Computed values

Formula & Symmetry & Case & Theory & Remark & Lattice strain Δd/d$_{0}$ of the (110) planes [%] \\
\hline
CdPb$_{4}$Se$_{5}$ & No. 139 & (110) in-plane biaxial strain of -1% & HSE06 & - & 0.211 \\
Ni$_{4}$Pt$_{4}$Cu & No. 139 & (110) in-plane biaxial strain of -3% & PBEsol & - & 3.877 \\
Co$_2$Mn$_2$Y & I4/mmm & biaxially strained by -0.5% in the (110) plane & r2SCAN & doubtful & 0.375 \\
Pd2CuIn & P4/mmm & +1% biaxial strain in the (110) plane & r2SCAN & - & -0.889 \\
ordered Cs$_{0.5}$Rb$_{0.5}$H & No. 123 & (110) in-plane biaxial strain of -2.4% & PBEsol & - & 1.237 \\
BaPt$_{2}$P & No. 141 & (110) in-plane biaxial strain of +1.5% & r2SCAN & - & -2.200 \\
ordered PbS$_{0.4}$Se$_{0.2}$Te$_{0.4}$ & No. 107 & (110) in-plane biaxial strain of +3% & r2SCAN & - & -0.829 \\
HfOSe & P4/nmm & -0.75% biaxial strain in the (110) plane & HSE06 & - & 0.472 \\